Na3AuTe2 (R-3c)
functional: r²SCAN+rVV10
hole effective mass in the ab plane: 1.2 m0
effective mass of holes in the c direction: 0.68 m0